First-principles data

| Formula | System | Theory | Remark | Change in the electron barrier on polarization switching (pointing away from the electrode minus toward it) [eV] |
|---|---|---|---|---|
| a shorted capacitor of polar (Pca21) Hf0.5Zr0.5O2 (001) between Mo(110) electrodes | 8 cation planes thick, ordered alloy, bcc Mo strained to fit the film, abrupt single-domain model, polarization counted from cubic fluorite, with Mo in place of all the outermost cations and 1 O added for each outermost cation at its top interface, at the top electrode | PBEsol on r2SCAN+rVV10 geometries | the same calculation in r2SCAN+rVV10 missed its lab check; sensitive to spin; includes any change in the interface's bonding | 0.34 |